First-principles data

Ga dangling bond (backed by three As) with added OH near the interface of Al2O3 on In0.5Ga0.5As(110), d = 0.8 Å from interface 2 into In$_{0.5}$Ga$_{0.5}$As, lower In$_{0.5}$Ga$_{0.5}$As(110)/Al$_{2}$O$_{3}$ interface by r²SCAN (remark: one site in one model; the site was built around H, so may be tight; a lower structure may be missing; the passivant also bonds to other atoms; includes a wider rearrangement of the stack; not checked against measurements) -> passivation reaction energy (negative if exothermic) exchanging atoms with O2 molecules and H2 molecules (Fermi level at mid-gap of In0.5Ga0.5As) -4.12 eV, passivation reaction energy (negative if exothermic) from H2O, releasing 1/2 H2 (Fermi level at mid-gap of In0.5Ga0.5As) -1.64 eV
Ga dangling bond (backed by three N) with added OH near the interface of SiO2 on the polar faces of GaN, interface 1 (SiO$_{2}$ on Ga-polar GaN(0001)), 0.7 Å into the GaN by r²SCAN (remark: one site in one model; the site was built around H, so may be tight; a lower structure may be missing; the defect moves or rebonds away from this site; not checked against measurements) -> passivation reaction energy (negative if exothermic) exchanging atoms with O2 molecules and H2 molecules (Fermi level at mid-gap of GaN) -3.68 eV, passivation reaction energy (negative if exothermic) from H2O, releasing 1/2 H2 (Fermi level at mid-gap of GaN) -1.20 eV
a Si dangling bond (backed by two O and one Si) with added OH near the interface of SiO2 on Si(110), 1.4 Å into the amorphous SiO2 from interface 1 by HSE06 (remark: one site in one model; the site was built around H, so may be tight; a lower structure may be missing; not checked against measurements) -> passivation reaction energy (negative if exothermic) exchanging atoms with O2 molecules and H2 molecules (Fermi level at mid-gap of Si) -4.94 eV, passivation reaction energy (negative if exothermic) from H2O, releasing 1/2 H2 (Fermi level at mid-gap of Si) -2.33 eV
Si dangling bond (backed by two Ge and one Si) with added OH near the interface of HfO2/SiO2 on Si0.75Ge0.25(001) strained to Si, d = 0.6 Å from interface 4 into Si$_{0.75}$Ge$_{0.25}$, lower Si$_{0.75}$Ge$_{0.25}$(001)/SiO$_{2}$ interface by HISS (remark: one site in one model; the site was built around H, so may be tight; a lower structure may be missing; not checked against measurements) -> passivation reaction energy (negative if exothermic) exchanging atoms with O2 molecules and H2 molecules (Fermi level at mid-gap of Si0.75Ge0.25) -4.08 eV, passivation reaction energy (negative if exothermic) from H2O, releasing 1/2 H2 (Fermi level at mid-gap of Si0.75Ge0.25) -1.32 eV
Si dangling bond (backed by three C) with added OH near the interface of SiO2 on the polar faces of 4H-SiC, 4H-SiC(0001) Si-face/SiO$_{2}$, interface no. 1, 0.8 Å on the semiconductor side by HSE06 (remark: one site in one model; the site was built around H, so may be tight; a lower structure may be missing; not checked against measurements) -> passivation reaction energy (negative if exothermic) exchanging atoms with O2 molecules and H2 molecules (Fermi level at mid-gap of 4H-SiC) -4.14 eV, passivation reaction energy (negative if exothermic) from H2O, releasing 1/2 H2 (Fermi level at mid-gap of 4H-SiC) -1.52 eV
Si dangling bond (backed by two Si and one O) with added OH near the interface of HfO2 on Si(001), 0.6 Å into the silicon from its lower (001) interface with HfO$_{2}$ (interface 2) by HSE06 (remark: one site in one model; the site was built around H, so may be tight; a lower structure may be missing; not checked against measurements) -> passivation reaction energy (negative if exothermic) exchanging atoms with O2 molecules and H2 molecules (Fermi level at mid-gap of Si) -4.83 eV, passivation reaction energy (negative if exothermic) from H2O, releasing 1/2 H2 (Fermi level at mid-gap of Si) -2.22 eV
Ge dangling bond (backed by two Ge and one O) with added OH near the interface of Al2O3 on Ge(001), at a depth of 0.8 Å in Ge, measured from interface 1 between its upper (001) face and Al$_{2}$O$_{3}$ by HISS (remark: one site in one model; the site was built around H, so may be tight; a lower structure may be missing; the passivant also bonds to other atoms; not checked against measurements) -> passivation reaction energy (negative if exothermic) exchanging atoms with O2 molecules and H2 molecules (Fermi level at mid-gap of Ge) -3.86 eV, passivation reaction energy (negative if exothermic) from H2O, releasing 1/2 H2 (Fermi level at mid-gap of Ge) -1.10 eV
Si dangling bond (backed by two N and one O) with added OH near the interface of Si4O5N2 on Si(001), 4.1 angstroms inside the Si$_{4}$O$_{5}$N$_{2}$ (amorphous) from interface 1 by HSE06 (remark: one site in one model; the site was built around H, so may be tight; a lower structure may be missing; not checked against measurements) -> passivation reaction energy (negative if exothermic) exchanging atoms with O2 molecules and H2 molecules (Fermi level at mid-gap of Si) -3.71 eV, passivation reaction energy (negative if exothermic) from H2O, releasing 1/2 H2 (Fermi level at mid-gap of Si) -1.10 eV